Simulation summary

r2SCAN predicts that the (001) surface of Ru6ZnSi5 [Immm] (ending in Ru2ZnSi over Ru2Si2 and, on the other side, ending in Ru2Si2 over Ru2Si2) has a mean surface energy of 1.91 J/m² and a mean tensile surface stress averaged over directions of 3.9 N/m. DD-RSH-CAM gives O on P's site in beta-ZnP2 [P21/c] (site 4e at 0.08 0.74 0.89) an emission width at 300 K (hole capture at charge -1) of 0.35 eV.